DFT results

At the DFT-r2SCAN level, YPt$_{6}$Ga (P4/mmm, tetragonal) shows a G of 64.6 GPa, a modulus of elasticity of 176 GPa, a ν of 0.36, a volumetric mass density of 17.2 g/cm^3, a K of 208 GPa and an elastic anisotropy index Aᵁ of 0.49.

At the DFT-r2SCAN level, CrMnFeSb (F$\bar{4}$3m, cubic) shows a mean Bader atomic volume of chromium of 12.2 Å3, a mean Bader atomic volume of manganese of 12.5 Å3, a mean Bader atomic volume of iron of 13.2 Å3 and a mean Bader atomic volume of antimony of 20.9 Å3.

At the HSE06 with spin–orbit coupling level, Ta$_{2}$PdS$_{6}$ (C2/m, monoclinic) shows a hole effective mass along the heaviest direction of 4.8 m₀, a hole density-of-states effective mass of 0.70 m₀ and a valence-band effective DOS at 300 K of 1.5e+19 per cm³.

According to r2SCAN+U, Bi$_{25}$TiO$_{39}$ (P1, triclinic) has a mean Bader atomic volume of bismuth of 20.4 Å3, a mean Bader atomic volume of titanium of 8.0 Å3 and a mean Bader atomic volume of oxygen of 14.4 Å3.